DFT results

MACE-MPA-0 (machine-learned potential) run on C4 Cd1 Co1 N4 Se4 (space group I-4, #82) (remark: doubtful: it relaxed to a cell whose proportions differ from the given one's by over 8%) finished: frequency of the lowest Γ-point optical mode (negative values denote imaginary frequencies) = 25.06 1/cm
DFT (PBEsol) run on MoNi3 (space group Pmmm) finished: frequency of the lowest Γ-point optical mode (negative values denote imaginary frequencies) = 115.0 1/cm
r2SCAN meta-GGA run on La1 Mn1 Si2 Ti1 (space group I-4m2, #119) (remark: doubtful) finished: frequency of the lowest Γ-point optical mode (negative values denote imaginary frequencies) = 141.6 1/cm
MACE-MPA-0 (machine-learned potential) run on AlB2-type NbB2 (space group P6/mmm) finished: frequency of the lowest Γ-point optical mode (negative values denote imaginary frequencies) = 354.4 1/cm
SevenNet-l3i5 (machine-learned potential) run on Co1 Ge1 Mo1 (space group Pnma, #62) finished: frequency of the lowest Γ-point optical mode (negative values denote imaginary frequencies) = 85.81 1/cm
r2SCAN meta-GGA run on Hg2 Mg1 S1 Se2 (space group Cmc2_1, #36) finished: frequency of the lowest Γ-point optical mode (negative values denote imaginary frequencies) = 22.57 1/cm
MACE-MPA-0 (machine-learned potential) run on Co4 Mo1 Pt1 (space group F-43m, #216) finished: frequency of the lowest Γ-point optical mode (negative values denote imaginary frequencies) = 40.88 1/cm
SevenNet-l3i5 (machine-learned potential) run on Ba3 La3 Lu1 O9 (space group R3, #146) finished: frequency of the lowest Γ-point optical mode (negative values denote imaginary frequencies) = 54.11 1/cm
MACE-MPA-0 (machine-learned potential) run on Hg1 Li2 S3 Se1 Si1 (space group Cm, #8) finished: frequency of the lowest Γ-point optical mode (negative values denote imaginary frequencies) = 43.46 1/cm
SOGGA11 run on Mg3BN3 (magnesium boron nitride) (space group P4/mmm, #123) finished: frequency of the lowest Γ-point optical mode (negative values denote imaginary frequencies) = 142.3 1/cm
PET-OMat-S (machine-learned potential) run on Ni1 Pd1 Pt5 Si2 (space group I-4m2, #119) finished: frequency of the lowest Γ-point optical mode (negative values denote imaginary frequencies) = 55.66 1/cm
r2SCAN meta-GGA run on As2 Cu1 In3 S2 (space group P-4m2, #115) finished: frequency of the lowest Γ-point optical mode (negative values denote imaginary frequencies) = 28.89 1/cm
Stillinger-Weber (force field) run on Hg4 S1 Te6 Zn3 (space group R3m, #160) finished: frequency of the lowest Γ-point optical mode (negative values denote imaginary frequencies) = 18.51 1/cm
PET-OMat-S (machine-learned potential) run on Br3 Cl2 Ge1 I1 K2 (space group Cm, #8) finished: frequency of the lowest Γ-point optical mode (negative values denote imaginary frequencies) = 15.74 1/cm
PET-OMat-S (machine-learned potential) run on RhCu5 (space group R32) finished: frequency of the lowest Γ-point optical mode (negative values denote imaginary frequencies) = 99.21 1/cm
DFT-LDA run on CO2 (carbon dioxide) (space group Pnma, #62), P = 1 GPa finished: frequency of the lowest Γ-point optical mode (negative values denote imaginary frequencies) = 89.55 1/cm
DFT (PBEsol) run on Ag2 Br2 Cd1 I2 (space group P1, #1) finished: frequency of the lowest Γ-point optical mode (negative values denote imaginary frequencies) = 28.03 1/cm, average electronic part of the relative permittivity = 4.694, direction-averaged n(0) = 2.167
r2SCAN meta-GGA run on Cs1 Na2 P1 Se4 (space group I-42m, #121) finished: frequency of the lowest Γ-point optical mode (negative values denote imaginary frequencies) = 32.68 1/cm
SevenNet-l3i5 (machine-learned potential) run on Ge4 Nb3 Ru4 (space group Immm, #71) (remark: doubtful: it relaxed to a cell whose proportions differ from the given one's by over 8%) finished: frequency of the lowest Γ-point optical mode (negative values denote imaginary frequencies) = 43.75 1/cm
PET-MAD-S 1.6 (machine-learned potential) run on Bi3 La6 P1 S2 (space group C2/m, #12) finished: frequency of the lowest Γ-point optical mode (negative values denote imaginary frequencies) = 50.43 1/cm
SevenNet-l3i5 (machine-learned potential) run on P2 Sc3 Sn1 (space group P6_3/mmc, #194) finished: frequency of the lowest Γ-point optical mode (negative values denote imaginary frequencies) = 43.75 1/cm
r2SCAN meta-GGA run on ordered Mg0.5Hg0.5S0.75Te0.25 (space group R3m, #160) finished: frequency of the lowest Γ-point optical mode (negative values denote imaginary frequencies) = 20.54 1/cm
PET-OMat-S+D3(BJ) (machine-learned potential) run on Li1 Rb1 Se1 (space group P4/nmm, #129), under uniaxial strain of +2.4% in the [100] direction, other dimensions fixed finished: frequency of the lowest Γ-point optical mode (negative values denote imaginary frequencies) = 69.41 1/cm
BEEF-vdW run on Cu1 V5 (space group P4/mmm, #123) finished: frequency of the lowest Γ-point optical mode (negative values denote imaginary frequencies) = 92.80 1/cm
DFT (PBEsol) run on MgAl2B6 (space group P6/mmm) finished: frequency of the lowest Γ-point optical mode (negative values denote imaginary frequencies) = 248.4 1/cm
HSE06 hybrid DFT run on Co1 Nb1 Zn2 (space group P4/mmm, #123) finished: frequency of the lowest Γ-point optical mode (negative values denote imaginary frequencies) = 97.40 1/cm
SevenNet-0 (machine-learned potential) run on Cr3 P1 Si1 (space group Cmcm, #63) finished: frequency of the lowest Γ-point optical mode (negative values denote imaginary frequencies) = 93.41 1/cm
MACE-MPA-0 (machine-learned potential) run on Ni2 Pd2 W1 (space group C2/m, #12) finished: frequency of the lowest Γ-point optical mode (negative values denote imaginary frequencies) = 106.7 1/cm
PET-OMat-S (machine-learned potential) run on La6InSe8 (space group Fm-3m) finished: frequency of the lowest Γ-point optical mode (negative values denote imaginary frequencies) = 41.76 1/cm
PET-OMAD-S+D3(BJ) (machine-learned potential) run on C38H40Cl6N6O2S2 (space group P-1, #2) (remark: doubtful: the cell isn't fully relaxed) finished: frequency of the lowest Γ-point optical mode (negative values denote imaginary frequencies) = 34.79 1/cm
rVV10 run on Cd1 La2 Mn1 O6 (space group R-3, #148) finished: frequency of the lowest Γ-point optical mode (negative values denote imaginary frequencies) = 88.92 1/cm
SevenNet-0 (machine-learned potential) run on Ce2 Ir3 Pd1 Si4 (space group P-4m2, #115) finished: frequency of the lowest Γ-point optical mode (negative values denote imaginary frequencies) = 49.41 1/cm